When In₈PdY₂ [P4/mmm] is calculated with SG4, the electronic DOS in a window of about ±0.4 eV centered on the Fermi energy is 0.376 states/eV per atom. When Cl₆NaRb₂Rh [P3̄m1] is calculated with PBEsol, the calculated smallest direct gap is 1.740 eV. We ran r2SCAN on the (010) surface of W3Mo2 [Fmmm] (4.5 Å film) and found that its average distance from each atom to its closest neighbor is 2.587 Å, its slab thickness between the outermost nuclei is 2.083 Å and its separation of the closest pair of atoms is 2.560 Å. We ran N12 on the neutral hydrogen interstitial in InZr₂ [P6₃/mmc] (36-atom cell, Zr-rich) (remark: doubtful: it includes the strain energy of another functional's geometry) and found that its ΔE_f is -0.28 eV. When the neutral gallium vacancy in CoFeGaV [F4̄3m] (32-atom cell, from the pure elements) is calculated with r2SCAN (remark: doubtful), the ΔE_f is 2.97 eV. We ran r2SCAN on a substitutional tungsten impurity at the cobalt site in Co₃Si [P6₃/mmc] (1 in 18) and found that its electronic DOS in a window of about ±0.4 eV centered on the Fermi energy is 0.998 states/eV per atom. When C₃HfNbW [P3m1] is calculated with PBEsol (remark: without LO-TO splitting), the maximum zone-center phonon frequency (no LO-TO splitting) is 646 cm⁻¹. When a neutral Cr vacancy in Ca2CrNbO6 [P21/c] (40-atom cell) is calculated with r²SCAN+rVV10 (remark: not the ground state; doubtful), the calculated largest energy gap near the Fermi level is 1.016 eV. When a substitutional phosphorus impurity at the oxygen site in Cu₆InO₈ [I4/mmm] (1 in 16) is calculated with HSE06, the substitution energy E_sub is 2.61 eV. When molybdenum (Mo) [Pm3̄n] is calculated with r2SCAN, the calculated E_gap is 0.00 eV. Experimentally, Mo (Im-3m) has a band gap of 0 eV (a metal, no gap). When Pt₂Y₃Zn₉ [C2/m] is calculated with r2SCAN, the lattice parameter along the a axis is 13.64 Å, the lattice parameter b is 8.853 Å and the c-axis length is 4.229 Å. We ran HSE06 on the (010) surface of CdZn3S4 [Cm] (9.6 Å film) and found that its γ_surf is 0.38 J/m². When N₃Sc₂Y [Cmcm] is calculated with PBEsol, the speed of sound (shear waves, polycrystal) is 3.800 km s⁻¹ and the Θ_D (elastic) is 521.9 K. We ran PET-MAD-S 1.6 (machine-learned potential) on the (010) surface of Ga3Al2P4Sb [Cm] (3.9 Å film) and found that its γ_surf is 0.66 J/m². We ran r2SCAN on the neutral niobium vacancy in CuNbPt [P6̄m2] (36-atom cell) and found that its electronic DOS in a window of about ±0.4 eV centered on the Fermi energy is 0.633 states/eV per atom. We ran r2SCAN on the Ir₄Rh₅(110) surface [I4/mmm] (11.4 Å film) and found that its γ_surf is 3.05 J/m².